r2SCAN+rVV10 predicts that Mg5CdPb6O12 (I4mm) (remark: doubtful: the cell and its end members may not have kept one structure) has an energy of mixing ΔE_mix (reference states: CdPbO2 and MgPbO2, both in space group P4mm) of 23.63 meV/atom.